Within r²SCAN, CsBC₄N₄ in #15 is found to have a lattice constant a of 10.39 Å, a lattice constant b of 15.19 Å and a lattice constant c of 7.346 Å.